DFT results

With PET-OMat-S (machine-learned potential), we obtain for PbGa₂Mn₅ [I4̄m2] (remark: not the ground state) a compression modulus of 70 GPa.

Calculations on Cr₂Cu₂Ca₂TeS₅ [Pm] with DFT-PBEsol yield a compression modulus of 65 GPa.

With PET-MAD-S 1.6 (machine-learned potential), we obtain for Zr₂BiKO₆ [R3] a compression modulus of 103 GPa.

With DFT (LDA), we obtain for CrOF₂ [P4/mmm] (remark: not the ground state) a compression modulus of 157 GPa.

With DFT-HSE06, we obtain for IrKTe₂ [P3̄m1] a compression modulus of 51 GPa.

Calculations on CsCl-type RuTi with DFT-r2SCAN yield a compression modulus of 230 GPa.

With SevenNet-l3i5 (machine-learned potential), we obtain for Mn3CoPtNi [P4mm] a compression modulus of 135 GPa.

Calculations on Mg2ScCrO6 [C2/m] with SevenNet-0 (machine-learned potential) yield a compression modulus of 150 GPa.

Calculations on In2S2Te [Immm] with DFT-PBEsol yield a compression modulus of 40 GPa.

With MACE-MPA-0 (machine-learned potential), we obtain for Ag5Pd5Sn2 [Pmm2] (Pmm2 order with 58% unlike pairs) a compression modulus of 100 GPa.

With DFT-r2SCAN, we obtain for AgTa [Cmme] a compression modulus of 147 GPa.

With rVV10, we obtain for VW₃S₆Se₂ [P3m1] a compression modulus of 56 GPa.